When the reaction nPrCOOH → C4H7O* + O* + H* (in which further bonds part too; nPrCOOH = butanoic acid) on clean W(110) surface (1.13 nm² cell) is calculated with r2SCAN+rVV10, the O-H distance at the transition state (a bond that the reaction breaks) is 1.23 Å, the lower bound on the transition state's imaginary frequency is 1372 cm-1 and the zero-point correction to the transition-state energy (relative to the separated reactants) is -0.22 eV.
We ran r2SCAN ΔSCF on an O atom (neighbours Ga at 1.87 Å (which has 5 O), Ga at 1.89 Å (4 O), Zn at 2.00 Å (4 O), In at 2.24 Å (6 O)) in a-InGaZnO4 model prepared by cooling at 3 K/ps (defect-free, quenched sample 8) (remark: not checked against measurements; a learned potential made the glass) and found that its core-level O 1s binding-energy shift (relative to its element's mean in the defect-free film) is 0.82 eV.